First-principles data

## bare monoclinic HfO2(-111), one impact of a neutral 50 eV Xe atom, incident along the normal, on a line that passes 0.80 Å from O 1.2 Å below the top and 1.59 Å from Hf 1.2 Å below the top, slab at 0 K, depths below the host's highest atom, negative above it
r2SCAN molecular dynamics results
remark: one trajectory, not a mean
kinetic energy of the impinging particle at a simulation time of 45.7 fs: 21.22 eV
kinetic energy of the impinging particle at a simulation time of 51.6 fs: 16.64 eV
kinetic energy of the impinging particle at a simulation time of 126.6 fs: 1.21 eV
kinetic energy of the impinging particle at a simulation time of 252.4 fs: 0.66 eV
kinetic energy of the impinging particle at a simulation time of 404.6 fs: 2.90 eV
kinetic energy of the impinging particle at a simulation time of 494.6 fs: 3.29 eV